| Formula | Symmetry | System | Method | Remark | Result |
|---|---|---|---|---|---|
| HfTiAu8Zn6 | Cmmm | - | r2SCAN | - | mean density of states in a window of roughly ±0.4 eV centred on E$_F$ 0.425 states/eV per atom |
| Sr2ZrAu3Sb4 | P-4m2 | - | MACE-MPA-0 (machine-learned potential) | - | shear modulus (VRH average) 13.91 GPa; VRH-averaged elastic modulus E 38.84 GPa; elastic constant C$_{11}$ 75.45 GPa; elastic constant C$_{12}$ 50.55 GPa; elastic constant C$_{13}$ 54.38 GPa; elastic constant C$_{33}$ 94.49 GPa |
| Mn3Co4Pt3 | P3m1 | - | PBEsol | - | calculated E$_g$ 0.00 eV |
| orthorhombic dicyanogen (C$_2$N$_2$) | Pbca, orthorhombic | at 0.5 gigapascals | HSE06+D3 | - | a-axis length 5.994 Å; lattice parameter b 7.026 Å; lattice parameter c 6.215 Å; calculated density 1.321 g cm⁻³; average nearest-neighbor distance ⟨d$_{NN}$⟩ 1.153 Å; minimum distance from N to its nearest neighbors 1.153 Å |
| ZrTiN2 | C2 | -4.5% biaxial strain in the (010) plane | HSEsol | - | mean density of states in a window of roughly ±0.4 eV centred on E$_F$ 0.287 states/eV per atom |
| FeRh2Ag | P4/mmm | - | SevenNet-0 (machine-learned potential) | not the ground state; doubtful: it relaxed to a cell whose proportions differ from the given one's by over 8%; without LO-TO splitting | highest-frequency Γ mode without LO–TO splitting 226 cm-1 |
| CdMg7S5Se3 | P3m1 | - | HSE06 | - | calculated E$_g$ 3.35 eV |
| SnSTe | I212121 | - | PBEsol | - | V/N 32.5 Å³/atom |